Simulation summary

rev-vdW-DF2//r2SCAN+rVV10 run on pristine Ru(0001), reaction [C5H14NSi]* + AlMe3 → Me* + [C5H14NSi]AlMe2* (AlMe3 = trimethylaluminium) at a full inhibitor layer of (dimethylamino)trimethylsilane (bound by SiMe3(NMe2) → SiC5H14N* + ½ H2; 1.9 per nm²), 1.57 nm² cell (remark: not checked against measurements; other bonds change too) finished: E(adsorbed products) − E(separated reactants) = -0.70 eV
RPBE//rev-vdW-DF2 run on cyclopentadiene dehydrogenation (CpH* → (Cp)* + H*) on Mo(110) (remark: not checked against measurements) finished: reaction energy E_rxn, non-interacting separate adsorbates = -0.63 eV